Simulation summary

* Ni3La2 (Cmce, #64), (110)-oriented surface, Ni-terminated, with LaNi beneath: r2SCAN WF 2.90 eV
* MgIn (P4/mmm), (100) surface, ending in half a plane of In over Mg: r2SCAN WF 3.92 eV
* BiFeO4 (I41md), (101) surface, ending in half a plane of O over Fe: r2SCAN WF 7.12 eV
* SrNi2Sn2 (P4/nmm), (001) surface, ending in half a plane of Sr over Sn: r2SCAN WF 2.12 eV
* Sc3Ba4O10 (I4/mmm, #139), (101)-oriented surface, Ba-terminated, with O, Ba, O, Ba and O beneath: r2SCAN WF 3.37 eV
* Cu2CaGe2 (I4/mmm, #139), (101)-oriented surface, Ca-terminated, with Cu beneath: r2SCAN WF 2.22 eV
* Al8Fe4Gd (I4/mmm, #139), (110)-oriented surface, terminated by half a layer of Fe, with 2 Al beneath: r2SCAN WF 4.20 eV
* Y4Rh3Zn (Pmmm), (001) surface, ending in YRh over YZn: r2SCAN WF 3.16 eV
* PtMn3 (P-4m2, #115), (100)-oriented surface, MnPt-terminated, with 2 Mn beneath: r2SCAN WF 4.08 eV
* Sc5Te3 (P6_3/mcm, #193), (0001)-oriented surface, terminated by 2 Sc, with Sc3Te3 beneath: r2SCAN WF 2.93 eV
* SnFe4Ti (F-43m, #216), (111)-oriented surface, terminated by half a layer of Sn, with 3 Fe beneath: r2SCAN WF 4.74 eV
* RhSn2 (I4/mcm), (110) surface, ending in 2 Sn over Sn: r2SCAN WF 4.49 eV
* Heusler Co2MnSb (Fm-3m), (111) surface, ending in half a plane of Mn over Co: r2SCAN WF 3.72 eV
* Bi2InMg9 (P4/mmm, #123), (100)-oriented surface, Mg3InBi2-terminated, with 6 Mg beneath: r2SCAN WF 3.80 eV
* TiNiSi-type SnPtLa (Pnma, #62), (101)-oriented surface, La-terminated, with LaPt beneath: r2SCAN WF 2.82 eV
* C15 Laves phase V2Ta, (311)-oriented surface, terminated by half a layer of V, with Ta beneath: r2SCAN WF 4.05 eV